Computed values

Calculations on HfZrNb2O8 in #6 with PBE+U (remark: doubtful) yield a N(E) within ~0.4 eV of E_F of 0.447 states/eV per atom.

Calculations on Zr2SeTe3 in #156 (-1.2% uniaxial strain along [1-100]) with rVV10 yield a N(E) within ~0.4 eV of E_F of 0.430 states/eV per atom, an E(ε) − E(0) of 0.917 meV/atom and a uniaxial stress σ (positive in tension) of -0.820 GPa.

With r²SCAN, we obtain for Ta2MoCo9 in #166 (+1.6% uniaxial strain along [0001], other dimensions held) a N(E) within ~0.4 eV of E_F of 0.851 states/eV per atom.

Calculations on TiS in #225 with PBEsol yield a N(E) within ~0.4 eV of E_F of 0.948 states/eV per atom and an ω_max(Γ) of the simulation cell of 356.8 cm⁻¹.

With AM05, we obtain for orthorhombic PdSe2 a N(E) within ~0.4 eV of E_F of 0.591 states/eV per atom.

With PBEsol, we obtain for ScMn6Sn3Si3 in #187 a N(E) within ~0.4 eV of E_F of 0.612 states/eV per atom, a spin polarization near the Fermi level of 9.57 % and a maximum spin magnetic moment on a single atom of 2.053 Bohr magnetons.

With r²SCAN, we obtain for Fe3GaC in Pm-3m (spins ferromagnetic) a N(E) within ~0.4 eV of E_F of 0.746 states/eV per atom, a spin polarization near the Fermi level of -50.76 % and a maximum spin magnetic moment on a single atom of 2.025 Bohr magnetons.

With PBE, we obtain for CoNiSi4 in #166 (-0.8% biaxial strain in the (11-20) plane) a N(E) within ~0.4 eV of E_F of 0.215 states/eV per atom, an E(ε) − E(0) of 1.700 meV/atom and a ⟨σ_∥⟩ (tension positive) of -2.587 GPa.

With WC, we obtain for VS in R-3m (remark: doubtful) a N(E) within ~0.4 eV of E_F of 0.654 states/eV per atom.

With PBE, we obtain for cubic perovskite PbVO3 (spins alternating (110) planes) a N(E) within ~0.4 eV of E_F of 0.383 states/eV per atom and a maximum spin magnetic moment on a single atom of 0.392 Bohr magnetons.

Calculations on W3N8 in #65 with MS2 yield a N(E) within ~0.4 eV of E_F of 0.734 states/eV per atom.

Calculations on α-MoGe2 with r²SCAN yield a N(E) within ~0.4 eV of E_F of 0.126 states/eV per atom.